## HgZnSSe (R3m)
Stillinger-Weber (force field) results
volume: 24 Å3/atom

## Ta4CN2 (I-4m2)
PET-OMat-S (machine-learned potential) results
elastic stiffness c44: 156.3 GPa
Γ-point frequency of the computational cell's topmost phonon branch: 677.4 cm⁻¹

## Ag$_{2}$CuAl (#123)
DFT-LDA results
density ρ: 8.864 g/cm^3
average nearest-neighbor distance ⟨d$_{NN}$⟩: 2.706 Å
lattice parameter along the a axis: 3.922 Å
c: 3.730 Å
mean interatomic distance between silver and its 12 nearest neighbouring atoms: 2.729 Å

## SbBiSeTe$_{2}$, free-standing 2D crystal, bilayer, 0° twist, Te atop Se
PBE+D3(BJ) results
adhesion energy between the two layers: 0.435 J m⁻²

## ordered NiPtGe$_{0.5}$Si$_{1.5}$ (#6), 2:2 superlattice
DFT (PBE) results
electronic density of states near the Fermi level (within about 0.4 eV): 0.297 states/eV per atom

## CoPdNi2Ge2Si2 (Pm), 2 + 2 superlattice
PET-OMat-S (machine-learned potential) results
E$_{form}$: -0.4 eV atom⁻¹

## Na6ZnAl2 (C2/m)
DFT (PBE) results
mean nearest-neighbor distance d$_{NN}$(Al): 2.481 Å

## ordered Ta$_{0.5}$Nb$_{0.5}$C (#25)
r2SCAN meta-GGA results
density ρ: 10.68 g/cm^3
average nearest-neighbor distance ⟨d$_{NN}$⟩: 2.265 Å
lattice parameter along the a axis: 2.864 Å
b: 3.054 Å
c: 5.293 Å
mean interatomic distance between carbon and its 6 nearest neighbouring atoms: 2.272 Å